First-principles data

With r2SCAN+rVV10, we obtain for amorphous Si33Te49Se18 (remark: a learned potential made the glass) a constant-volume specific heat (harmonic approximation, 100 K) of 0.183 J/(g K), a constant-volume specific heat (harmonic approximation, 150 K) of 0.219 J/(g K), a constant-volume specific heat (harmonic approximation, 200 K) of 0.242 J/(g K), a constant-volume specific heat (harmonic approximation, 250 K) of 0.256 J/(g K), a constant-volume specific heat (harmonic approximation, 300 K) of 0.265 J/(g K) and a constant-volume specific heat (harmonic approximation, 400 K) of 0.275 J/(g K). Calculations on iron-nickel-boron metallic glass (62 at.% Fe, 5 at.% Ni and 33 at.% B) with r2SCAN meta-GGA (remark: a learned potential made the glass) yield a constant-volume specific heat (harmonic approximation, 500 K) of 0.557 J/(g K) and a constant-volume specific heat (harmonic approximation, 600 K) of 0.571 J/(g K). Calculations on amorphous Sb29Ge28Si6S37 with r2SCAN+rVV10 (remark: a learned potential made the glass) yield a constant-volume specific heat (harmonic approximation, 500 K) of 0.348 J/(g K) and a constant-volume specific heat (harmonic approximation, 600 K) of 0.352 J/(g K). Calculations on a-Nb₁₂.₉Al₁₂.₂La₉.₈O₆₅.₂ with r2SCAN+rVV10 (remark: a learned potential made the glass) yield a constant-volume specific heat (harmonic approximation, 500 K) of 0.557 J/(g K) and a constant-volume specific heat (harmonic approximation, 600 K) of 0.578 J/(g K). Calculations on a-Zn₂₅.₉Sn₁₀.₇Mg₈O₅₅.₄ with r2SCAN+rVV10 (remark: a learned potential made the glass) yield a constant-volume specific heat (harmonic approximation, 100 K) of 0.211 J/(g K), a constant-volume specific heat (harmonic approximation, 150 K) of 0.310 J/(g K), a constant-volume specific heat (harmonic approximation, 200 K) of 0.387 J/(g K), a constant-volume specific heat (harmonic approximation, 250 K) of 0.442 J/(g K), a constant-volume specific heat (harmonic approximation, 300 K) of 0.482 J/(g K) and a constant-volume specific heat (harmonic approximation, 400 K) of 0.531 J/(g K). Calculations on a-Zr₂₂.₉Ta₈.₉O₆₈.₂ with r2SCAN+rVV10 (remark: a learned potential made the glass) yield a constant-volume specific heat (harmonic approximation, 100 K) of 0.154 J/(g K), a constant-volume specific heat (harmonic approximation, 150 K) of 0.239 J/(g K), a constant-volume specific heat (harmonic approximation, 200 K) of 0.306 J/(g K), a constant-volume specific heat (harmonic approximation, 250 K) of 0.355 J/(g K), a constant-volume specific heat (harmonic approximation, 300 K) of 0.391 J/(g K) and a constant-volume specific heat (harmonic approximation, 400 K) of 0.436 J/(g K). Calculations on amorphous germanium-antimony-selenium (22 at.% Ge, 18 at.% Sb and 60 at.% Se) with r2SCAN+rVV10 (remark: a learned potential made the glass) yield a constant-volume specific heat (harmonic approximation, 500 K) of 0.287 J/(g K) and a constant-volume specific heat (harmonic approximation, 600 K) of 0.289 J/(g K). With r2SCAN+rVV10, we obtain for amorphous arsenic-tellurium (23 at.% As and 77 at.% Te) (remark: a learned potential made the glass) a constant-volume specific heat (harmonic approximation, 500 K) of 0.214 J/(g K) and a constant-volume specific heat (harmonic approximation, 600 K) of 0.214 J/(g K). Calculations on a-Hf₂₇.₆Al₆.₉O₆₅.₅ with r2SCAN+rVV10 (remark: a learned potential made the glass) yield a constant-volume specific heat (harmonic approximation, 100 K) of 0.120 J/(g K), a constant-volume specific heat (harmonic approximation, 150 K) of 0.181 J/(g K), a constant-volume specific heat (harmonic approximation, 200 K) of 0.232 J/(g K), a constant-volume specific heat (harmonic approximation, 250 K) of 0.270 J/(g K), a constant-volume specific heat (harmonic approximation, 300 K) of 0.299 J/(g K) and a constant-volume specific heat (harmonic approximation, 400 K) of 0.337 J/(g K). Calculations on amorphous Sn58In31Ge11 oxide with r2SCAN+rVV10 (remark: a learned potential made the glass) yield a constant-volume specific heat (harmonic approximation, 500 K) of 0.446 J/(g K) and a constant-volume specific heat (harmonic approximation, 600 K) of 0.461 J/(g K). With r2SCAN+rVV10, we obtain for amorphous Si54Al26La14B6 oxynitride with 45% N (remark: a learned potential made the glass) a constant-volume specific heat (harmonic approximation, 100 K) of 0.191 J/(g K), a constant-volume specific heat (harmonic approximation, 150 K) of 0.313 J/(g K), a constant-volume specific heat (harmonic approximation, 200 K) of 0.420 J/(g K), a constant-volume specific heat (harmonic approximation, 250 K) of 0.510 J/(g K), a constant-volume specific heat (harmonic approximation, 300 K) of 0.585 J/(g K) and a constant-volume specific heat (harmonic approximation, 400 K) of 0.694 J/(g K). With r2SCAN meta-GGA, we obtain for tungsten-zirconium-aluminum metallic glass (48 at.% W, 38 at.% Zr and 14 at.% Al) (remark: a learned potential made the glass) a constant-volume specific heat (harmonic approximation, 100 K) of 0.131 J/(g K), a constant-volume specific heat (harmonic approximation, 150 K) of 0.160 J/(g K), a constant-volume specific heat (harmonic approximation, 200 K) of 0.174 J/(g K), a constant-volume specific heat (harmonic approximation, 250 K) of 0.181 J/(g K), a constant-volume specific heat (harmonic approximation, 300 K) of 0.186 J/(g K) and a constant-volume specific heat (harmonic approximation, 400 K) of 0.190 J/(g K). With r2SCAN+rVV10, we obtain for a-Si₂₃.₁Ba₁₅.₄O₆₁.₅ (remark: a learned potential made the glass) a constant-volume specific heat (harmonic approximation, 100 K) of 0.216 J/(g K), a constant-volume specific heat (harmonic approximation, 150 K) of 0.297 J/(g K), a constant-volume specific heat (harmonic approximation, 200 K) of 0.361 J/(g K), a constant-volume specific heat (harmonic approximation, 250 K) of 0.412 J/(g K), a constant-volume specific heat (harmonic approximation, 300 K) of 0.454 J/(g K) and a constant-volume specific heat (harmonic approximation, 400 K) of 0.516 J/(g K). Calculations on amorphous As39Ge8Te53 with r2SCAN+rVV10 (remark: a learned potential made the glass) yield a constant-volume specific heat (harmonic approximation, 100 K) of 0.186 J/(g K), a constant-volume specific heat (harmonic approximation, 150 K) of 0.213 J/(g K), a constant-volume specific heat (harmonic approximation, 200 K) of 0.225 J/(g K), a constant-volume specific heat (harmonic approximation, 250 K) of 0.231 J/(g K), a constant-volume specific heat (harmonic approximation, 300 K) of 0.234 J/(g K) and a constant-volume specific heat (harmonic approximation, 400 K) of 0.238 J/(g K). With r2SCAN+rVV10, we obtain for a-Al₂₅.₄Nb₁₀.₄O₆₄.₂ (remark: a learned potential made the glass) a constant-volume specific heat (harmonic approximation, 100 K) of 0.200 J/(g K), a constant-volume specific heat (harmonic approximation, 150 K) of 0.339 J/(g K), a constant-volume specific heat (harmonic approximation, 200 K) of 0.457 J/(g K), a constant-volume specific heat (harmonic approximation, 250 K) of 0.553 J/(g K), a constant-volume specific heat (harmonic approximation, 300 K) of 0.627 J/(g K) and a constant-volume specific heat (harmonic approximation, 400 K) of 0.728 J/(g K). Calculations on a-Hf₁₅.₇Si₁₀.₃Zr₇.₃O₆₆.₇ with r2SCAN+rVV10 (remark: a learned potential made the glass) yield a constant-volume specific heat (harmonic approximation, 500 K) of 0.444 J/(g K) and a constant-volume specific heat (harmonic approximation, 600 K) of 0.463 J/(g K).